Formula, Space group, Functional, Remark, Result
P63/mmc Zr(10-10) on Ia-3 In2O3(100), -, r²SCAN+rVV10 with HSE06 band edges, this method failed a lab check: a barrier's change between two metals on one substrate, barrier height Φ_Bn -0.677 eV; barrier height Φ_Bp 3.28 eV
ScTi4N5, Immm, r2SCAN, -, r²SCAN adhesion energy per unit area on copper (111) 1.38 J m-2
NiSi2 on an InAlP2 (001) substrate, -, r2SCAN, -, specific interface energy γ_i 0.683 J m-2
SrHfO3/SrSn0.25Zr0.75O3 heterojunction on KTa0.75Sb0.25O3(001), -, a dielectric-dependent hybrid + spin-orbit coupling, -, VBO (SrHfO3 − SrSn0.25Zr0.75O3) 0.106 eV; calculated energy gap of SrHfO3 6.30 eV; calculated energy gap of SrSn0.25Zr0.75O3 6.42 eV
1L-MoSi2N4/1L-InSe, -, r²SCAN+rVV10, -, binding energy E_b 15.5 meV/Å^2; interface spacing 3.37 angstrom; interface dipole (ID) -0.123 eV
Cs2HgO2 (001) (I4/mmm) on top of GaSb (100) (F-43m), -, r²SCAN+rVV10, -, W_sep 0.560 J m-2; shortest nearest-neighbour distance across the interface 1.94 angstrom; dipole-induced potential shift at the interface -4.04 eV
YAg (110) (Pm-3m) on top of ScAlO3 (001) (Pnma), -, r²SCAN+rVV10, this method failed a lab check: work of separation, W_sep 2.22 J m-2
film of LiBr (100) (Fm-3m) on SrTiO3 (100) (Pm-3m), -, r²SCAN+rVV10 with HSE06 band edges, -, VBO (LiBr − SrTiO3) 0.698 eV; CBO (LiBr − SrTiO3) 3.50 eV